When Zr-doped rutile GeO$_{2}$ (P42/mnm) with 2.08% of the Ge sites substituted (7.5×10²⁰ cm⁻³) (neutral dopants in a periodic supercell, undoped r2SCAN lattice parameters, without SOC) is calculated with LAK on r2SCAN geometries (remark: not checked against measurements), the second Zr d level from the bottom in the conduction band, centroid E − E$_{VBM}$ is 5.54 eV, the minimum energy of the second-lowest Zr d band within the conduction band, measured from the valence-band edge is 5.23 eV, the second-lowest Zr d CB-level top, E − E$_{VBM}$ is 5.72 eV, the filling of the second-lowest Zr d level in the conduction band is 0.0 % and the Zr projection of the second-lowest Zr d-like band in the CB is 67 %.